With r2SCAN+rVV10, we obtain for the reaction O-H* + HfCp(OMe)3 → O-Hf(C5H5)(OMe)2* + MeOH (HfCp(OMe)3 = (cyclopentadienyl)trimethoxohafnium) at a full inhibitor layer of aniline (bound by aniline + OH* → C6H6N* + H2O; 4.2 per nm²), less one molecule per cell, on amorphous HfO2 surface with an OH density of 6.7 nm⁻² (surface cell area 1.19 nm²) (remark: not checked against measurements; one patch of a glass that a learned potential made) a reaction energy (from the separated reactants to the adsorbed products) of -1.56 eV and a reaction energy (from the separated reactants to the separated products) of -0.90 eV.

With transition-state theory on r2SCAN+rVV10, we obtain for the reaction O-H* + HfCl4 → O-HfCl3* + HCl on Si0.5Ge0.5(100) with OH on each dimer's Si and H on its Ge, on alternate sides of the row (10 Pa gas pressure, 1.22 nm² cell) (remark: this method missed its lab check on sticking probabilities; one random arrangement of the alloy) a log10 of the net rate per site in s⁻¹, ignoring competing reactions (150 °C) of 4.1, a log10 of the net rate per site in s⁻¹, ignoring competing reactions (250 °C) of 4.0, a log10 of the net rate per site in s⁻¹, ignoring competing reactions (350 °C) of 3.6 and a log10 of the net rate per site in s⁻¹, ignoring competing reactions (450 °C) of 3.2.